{"formula": "α-quartz SiO2", "sg": "P3221", "case": "N_O-Sn_Si associate, charge state 0, C1 symmetry", "xc": "HSE06 at r2SCAN's lattice", "bond length N-Si (at the defect) [Å]": 1.714}